Within PBEsol, a (11-20)-oriented surface of ordered Sn0.25Si0.75 in R3m (4.1 Å layer with hydrogen surface passivation) is found to have a CBM depth below vacuum of 2.95 eV.

The (110) surface of CaH2 in Fm-3m (11.4 Å film) was studied in HSE06, where its CBM depth below vacuum equals 1.69 eV.

Within PBE+D3(BJ), a free-standing 2D crystal of WSeS in C2/m (4 ML) is found to have a CBM depth below vacuum of 3.90 eV.

Within PBE, the (001) surface of KSbS2 in C2/c (11.9 Å film) is found to have a CBM depth below vacuum of 3.31 eV.

A free-standing 2D crystal of rhombohedral SbI3 in R-3 (2 ML) was studied in PBEsol+D3, where its CBM depth below vacuum equals 4.01 eV.

Within r2SCAN+D4, a sheet of Sb2SeTe2 in R-3m (3 layers) (remark: doubtful) is found to have a CBM depth below vacuum of 4.08 eV.

The (010) surface of Sc4InN5 in Immm (6.8 Å film) was studied in PBEsol, where its CBM depth below vacuum equals 3.21 eV.

The (11-20) surface of CdZnTe2 in R3m (6.8 Å film) was studied in PBE0@PBE, where its CBM depth below vacuum equals 3.17 eV.

Within optB88-vdW, a (11-20)-oriented surface of Si2CGe in P63mc (6.9 Å thin film) is found to have a CBM depth below vacuum of 3.99 eV.

Within HSE06@PBE, a free-standing 2D crystal of β-GaSe (3 ML) is found to have a CBM depth below vacuum of 3.68 eV. In the lab, GaSe (phase not stated) shows an electron affinity of 3.35 eV.

Within PBEsol, a (11-20)-oriented surface of ordered In0.5Ga0.5Sb0.5As0.5 in R3m (6.5 Å thin film) is found to have a CBM depth below vacuum of 4.59 eV.

Within HSE06, a sheet of GaTe is found to have a CBM depth below vacuum of 3.32 eV.

A (11-20) thin film of ordered InP0.5Sb0.5 (slab thickness ca. 9 Å, Miller indices {110} in the underlying cubic lattice, Bi substitution at the outermost Sb positions) was studied in HSE06, where its CBM depth below vacuum equals 3.58 eV.

Within HSE06@PBE, a (100)-oriented surface of YNbO4 in P21 (15.3 Å thin film) is found to have a CBM depth below vacuum of 3.46 eV.

A (100)-oriented surface of beta-NaFeO2-type MgSiN2 (5.3 Å thin film) was studied in PBE, where its CBM depth below vacuum equals 2.54 eV.

A free-standing 2D crystal of Zn2PBr in R3m (number of layers: 1) was studied in PBE+D3(BJ) (remark: doubtful), where its CBM depth below vacuum equals 3.89 eV.